First-principles data

Lu2Sc2S4BrCl3 [Fmm2] was studied in optB86b-vdW (remark: doubtful: it includes the strain energy of another functional's geometry), where its energy of mixing from LuScS2Br2 and LuScS2Cl2 in the Pmm2 structure equals 3.149 meV/atom.